DFT results

Crystal; Symmetry; Method; Density of electronic states g(E) within roughly 0.4 eV on either side of the Fermi level [states/eV per atom]
NbRe3S4Se4; P3m1; DFT (LDA); 0.740
Mo4AlC3; P63/mmc; DFT (LDA); 0.672